Simulation summary

[r²SCAN on HSE06 geometries] monoclinic HfO2 (space group P2_1/c), pair made of carbon on the oxygen site and yttrium on the hafnium site, charge 0, spin 1/2, on the O site with 3 Hf at a mean 2.08 Å, about C1 symmetry, nucleus: Y with 6 O at 2.16 to 2.35 Å and 1 C at 2.83 Å, part of the defect, 2.83 Å from the atom with the most spin (remark: the isotropic part lacks core polarization): ⁸⁹Y isotropic hyperfine coupling constant = 2.94 MHz, ⁸⁹Y dipolar hyperfine coupling constant T (A∥ = A_iso + 2T) = -0.27 MHz
[r²SCAN on HSE06 geometries] HfZrO4 (space group Pc), pair made of tantalum on the hafnium site and yttrium on the zirconium site, polar orthorhombic phase, Hf and Zr in alternate (001) planes, charge -1, spin 1/2, about C1 symmetry, nucleus: Y with 7 O at 2.19 to 2.37 Å, part of the defect, 3.71 Å from the atom with the most spin (remark: hardly checked against measurements for such a metal; the isotropic part lacks core polarization): ⁸⁹Y isotropic hyperfine coupling constant = 0.01 MHz, ⁸⁹Y dipolar hyperfine coupling constant T (A∥ = A_iso + 2T) = -0.09 MHz
[DFT-HSE06] cubic Y2O3, pair made of hafnium on the yttrium site and an oxygen-site vacancy, charge 0, spin 1/2, on the Y site with 6 O at a mean 2.28 Å, about C1 symmetry, nucleus: Y with 5 O at 2.24 to 2.35 Å, with the most spin (remark: hardly checked against measurements for such a metal; the orbital term is left out, and may be large; the isotropic part lacks core polarization): ⁸⁹Y isotropic hyperfine coupling constant = -25.6 MHz, ⁸⁹Y dipolar hyperfine coupling constant T (A∥ = A_iso + 2T) = -4.17 MHz
[PBEsol on HSE06 geometries] wurtzite AlN, pair made of yttrium on the aluminum site and an aluminum-site vacancy, charge 0, spin 3/2, about Cs symmetry, nucleus: Y with 5 N at 2.15 to 2.61 Å, part of the defect, 4.28 Å from the atom with the most spin (remark: the isotropic part lacks core polarization): ⁸⁹Y isotropic hyperfine coupling constant = 2.23 MHz, ⁸⁹Y dipolar hyperfine coupling constant T (A∥ = A_iso + 2T) = -0.54 MHz